1. stannite copper manganese tin selenide, (001) in-plane biaxial strain of +1%: hybrid DFT (HSE06) net spin moment 0.62 μB/atom
2. Ti3InO (Pm-3m, cubic): r²SCAN+D3(BJ) net spin moment 0.59 μB/atom
3. RhNiAg4 (Pmmm), on the lattice of RhPdAg4: DFT (r2SCAN) net spin moment 0.21 μB/atom
4. L12 CrNi3 (Pm-3m, cubic), uniaxial [001] strain of +2%: DFT (r2SCAN) net spin moment 0.55 μB/atom
5. B2 CoFe (Pm-3m), -2.4% biaxial strain in the (110) plane: r²SCAN+SOC net spin moment 2.38 μB/atom [experiment: unstrained CoFe (Pm-3m): saturation moment per atom 2.4 μB (nearly complete atomic order)]
6. CoIr7 (Fm-3m, cubic): PBEsol+SOC net spin moment 0.31 μB/atom
7. MnCo5Ni2 (I4/mmm, tetragonal): WC net spin moment 1.53 μB/atom
8. CuC4N2H4Cl2 (C2/m, monoclinic), pressurized to 1.5 GPa: rVV10 net spin moment 0.08 μB/atom